First-principles data

crystal; space group; system; functional; remark; result
free pair of neutral hydrogen and iridium atoms; -; spin treatment: unrestricted, state: lowest found; scalar-relativistic r2SCAN; -; "⟨S²⟩ at 0.3 Å 2.00; ⟨S²⟩ at 0.35 Å 2.00; ⟨S²⟩ at 0.4 Å 2.00; ⟨S²⟩ at 0.45 Å 2.00; ⟨S²⟩ at 0.5 Å 2.00; ⟨S²⟩ at 0.6 Å 1.00"
bare Mo(110); -; "C atom (bonded to H and 2 C, and to 2 Mo of the surface; one of 2 alike) of intact adsorbed Mo(C6H6)2, coverage 0.89 per nm²"; RPBE ΔSCF on r2SCAN+rVV10 geometries; "not checked against measurements; partly dissociated, with a bond stretched by over 18%; at best metastable, as a reacted form is lower"; core-level C 1s binding-energy shift (relative to C bonded to H, 2 C and Mo in gaseous Mo(C6H6)2, after adding the adsorbate-free surface's work function) -1.19 eV
gaseous Pt(CO)4; -; name: tetracarbonylplatinum; ωB97X-D3(BJ); -; "stockholder (Hirshfeld) charge on Pt 0.18 e; sum of the C and O Hirshfeld charges in each carbonyl ligand -0.04 e"
gaseous SiCl2(PMe3); -; name: dichloro(trimethylphosphine)silicon; B2GP-PLYP-D3(BJ)//ωB97X-D3(BJ); not checked against measurements; "vertical ionization energy 7.72 eV; adiabatic ionisation potential (AIP) 6.98 eV; adiabatic electron affinity (AEA) 0.14 eV; negative-ion vertical detachment energy 2.09 eV"
intermediate species formed as AlCl3 and N2H4 undergo gas-phase protonolysis to Al(NH2NH)Cl2 and HCl; -; singlet, whose only reacting bonds are the old H-N and the new Al-N, off the path; ωB97X-D3(BJ); -; "length of the Al–Cl bond that is cleaved in the reaction 3.98 Å; Al–Cl Mayer BO (bond cleaved in the reaction) 0.04; length of the H–N bond that is cleaved in the reaction 1.08 Å; H–N Mayer BO (bond cleaved in the reaction) 0.80; Al–N distance (bond formed in the reaction) 1.91 Å; Mayer bond order of the new Al–N bond made by the reaction 1.34"
regular germanium-germanium bond near the interface of GeO2 on Ge(001); -; 1.1 Å into the Ge from interface 1, total charge 0, reaction: Ge-Ge + HF → Ge-F + H-Ge; RPBE; "one path at one site in one model; more than one step, with one saddle converged; not checked against measurements"; "E_a (forward) 2.53 eV; reverse activation energy 1.08 eV"
Si0.5Ge0.5(100)-(2×1), with one H on each dimer atom, after adsorbing 3.3 O per nm²; -; reaction 1/2 O2(g) → O(surface), 1.23 nm² cell; r2SCAN+rVV10; "this method missed its lab check on metals; a rebuilt layer, which a real surface needn't reach; one random arrangement of the alloy"; "ΔE_r averaged over coverage from 0 to this value -3.86 eV; mean ΔE_rxn from 1.6 nm⁻² up to this coverage -4.03 eV"
solution-phase reaction H2O2 + Si(OH)2(SiH3)2 → H2O + Si(OH)2(SiH3)(OSiH3) (solvent: water); -; 1 molar in pure water, molecules treated as undissociated, explicit solvent omitted; ωB97M-V/C-PCM//B3LYP-D4; checked against only a few measurements; ΔG_rxn at 25 °C -548.6 kJ/mol
P21/c HfO2 with N substituting on 9.38% of anion sites, charge-balanced by O vacancies at 4.69% site concentration; -; Hf32O55N6 supercell, cell shape and volume relaxed to zero stress; r2SCAN+rVV10; not checked against measurements; average ion-clamped dielectric constant ε_∞ 4.81
bare W(110) slab; -; "reaction PhNMe2 → C8H10N* + H* (by C-H scission; PhNMe2 = N,N-dimethylaniline), surface cell area 1.13 nm², p = 10 Pa"; transition-state theory on optB88-vdW//r2SCAN+rVV10; r2SCAN+rVV10 missed its lab check on sticking probabilities; "log10(net TOF / s⁻¹) at 150 °C, without competing reactions 3.9; log10(net TOF / s⁻¹) at 250 °C, without competing reactions 4.3; log10(net TOF / s⁻¹) at 350 °C, without competing reactions 4.3; log10(net TOF / s⁻¹) at 450 °C, without competing reactions 4.3"
zinc-blende InP; -; hydrogen–oxygen complex (H_i–O_P), energetically preferred configuration in each charge state; DFT (r2SCAN); -; "lowest principal elastic dipole moment at charge +2 and E_F = E_v (positive sign: defect expands the lattice) 2.1 eV; second-largest principal value of the elastic dipole tensor P_ij at q = +2 with the Fermi level at the valence band edge (positive sign for expansion) 5.5 eV; most positive principal value of the elastic dipole tensor for charge state +2, Fermi level pinned at the VBM (positive for an expansive defect) 7.2 eV"
α-cristobalite SiO2(101) with 4.9 single silanols per nm²; -; "etch step (*O)SiF3 + HF(g) → *OH + SiF4(g) (HF breaking the last Si-O back bond; once the site has reacted with 2 HF), 1.63 nm² cell"; RPBE//r2SCAN+rVV10; r2SCAN+rVV10 missed its lab check on barriers; "activation energy from the adsorbed state 1.48 eV; apparent activation barrier relative to the separated reactants 1.11 eV; reverse activation barrier relative to the adsorbed products 1.34 eV"
wz-AlN:Mg,Si with 8.33% Mg and 8.33% Si as percentages of all cation sites; -; (0001) epitaxial film, +3% biaxial strain, alloy modeled by one Al40Mg4Si4N48 SQS; DFT (PBEsol); not checked against measurements; longitudinal sound velocity v_33^D 9.84 km/s
a Si dangling bond (backed by three O) near the interface of SiO2 on Si(001) (model 4); -; 3.8 Å into the amorphous SiO2 from interface 1, total charge 0, reaction: Si• + H2 → Si-H + H; r2SCAN + harmonic transition-state theory; "one path at one site in one model; only H's modes are counted; no tunnelling; the same calculation in HSE06 missed its lab check"; "forward H/D kinetic isotope effect at 125 °C 4.6; forward H/D kinetic isotope effect at 400 °C 2.9; reverse-rate isotope ratio, H over D, at T = 125 °C 2.2; reverse-rate isotope ratio, H over D, at T = 400 °C 1.7"
the reaction CCHCHCCHC* → CCHCHC* + CHC* on Co(0001); -; -; r2SCAN+rVV10//rev-vdW-DF2; "not checked against measurements; its magnetic state may differ from rev-vdW-DF2's"; ΔE_rxn (species adsorbed separately) -0.04 eV
Ag; Fm-3m; carbon interstitial (C_i); RPBE; not checked against measurements; defect formation energy relative to the lowest-energy C site 0.00 eV
aqueous cleavage of the Si-N bond of Si(NH2)2F-NHSiH3 (a cluster model of silicon nitride) by HO2⁻ (keeping its O-O bond); -; associative attack at 1 molar etchant, with 3 more water molecules included explicitly; LC-ωPBE-D3(BJ)/SMD//B3LYP-D4; "this method missed its lab check; the change with temperature is unreliable; probably overstates the barrier, as another protonated group would leave first; ωB97M-V's Si-N barriers are far below those from measured etch rates"; per-bond log10 TST rate (rate in s⁻¹) for 1 M etchant at T = 80 °C 5.0
wz-GaN:Ca,Ta with 8.33% Ca and 4.17% Ta as percentages of all cation sites; -; fully relaxed, one Ga42Ca4Ta2N48 SQS, uniform switching through the layered hexagonal (P6_3/mmc) structure; HSE06 on r2SCAN+rVV10 geometries; not checked against measurements; polarization switching barrier 379.7 meV per formula unit
low-density amorphous InGaZnO4 (5.24 g/cm³); -; Zn atom (bonded to 4 O at 1.96 to 2.14 Å), pristine, quenched model 5; LAK on r2SCAN geometries; "such values missed their lab check; a learned potential made the glass"; ⁶⁷Zn NMR quadrupolar coupling parameter C_Q 18.8 MHz
lanthanum ruthenium germanide (LaRuGe3); I4mm; DFT-r2SCAN optimised crystal structure; DFT (r2SCAN); -; "ρ₀λ product along a (constant mean free path approximation) 23.7 ×10⁻¹⁶ Ω m²; product of bulk resistivity and electron mean free path for current along c, with constant mean free path 12.8 ×10⁻¹⁶ Ω m²; ρλ (constant λ, from direction-averaged σ) 18.4 ×10⁻¹⁶ Ω m²"
uncovered Cu(110) surface; -; reaction SiMe3(NMe2) → SiMe3* + NMe2* (dissociative adsorption), in-plane supercell area 1.08 nm²; r2SCAN+rVV10; -; "Bader partial charge of the reacting copper atom at the transition state 0.16 e; Bader partial charge of the reacting silicon atom at the transition state 2.49 e; Bader partial charge of the reacting nitrogen atom at the transition state -1.20 e"
diamond cubic Si; -; oxygen–gold complex (O_i–Au_Si), charge 0, spin 1/2, about Cs symmetry, nucleus: Si with 3 Si at 2.33 to 2.40 Å and 1 Au at 2.37 Å, 4.11 Å from the atom with the most spin; DD-PBE0 on HSE06 geometries; the isotropic part lacks core polarization; "²⁹Si isotropic hyperfine coupling constant 12.0 MHz; b(²⁹Si) (A∥ = a + 2b) 0.56 MHz"
one Mg atom on free-standing pristine monolayer h-BN; -; -; r2SCAN+rVV10; not checked against measurements; activation energy for penetration of the sheet from the site where it lands 6.58 eV
a-HfO2 with a surface OH coverage of 6.7 per nm²; -; "reaction Ru(tmm)(CO)3 → Ru(tmm)(CO)2* + CO (Ru(tmm)(CO)3 = tricarbonyl(trimethylenemethane)ruthenium) at a full inhibitor layer of butylphosphonic acid (bound by BuPO3H2 + OH* → PC4H10O3* + H2O; 3.3 per nm²), less one molecule per cell,, in-plane cell area 1.19 nm²"; ωB97M-V//r2SCAN+rVV10; "not checked against measurements; an unconfirmed saddle; one patch of a glass that a learned potential made"; "ΔE_TS (vs. separated reactants) 1.23 eV; activation barrier from the adsorbed state 2.00 eV; E_TS(inhibited) − E_TS(uninhibited), each at its best site 0.52 eV"